Within HSE06, TaW₂B₆ (R3̄m) is found to have a theoretical electronic band gap of 0.00 eV. The neutral fluorine interstitial in MnZnFe₄O₈ (F4̄3m) (28-atom cell, from the pure elements) was studied in r2SCAN (remark: doubtful), where its defect formation energy equals -1.04 eV. Within r2SCAN, an indium dopant on a magnesium site (site 1 of 3) in Mg₅YAg₆ (P2/m) (20% In) is found to have a lattice parameter along the a axis of 4.839 Å, a b of 6.657 Å, a length of lattice vector c of 7.615 Å, an average nearest-neighbor distance at the 14-coordinate dopant site of 3.122 Å and a volume change per atom of 0.724 %. Within PBEsol, ScPtGaAl (Cmc21) is found to have a bulk modulus of 127 GPa.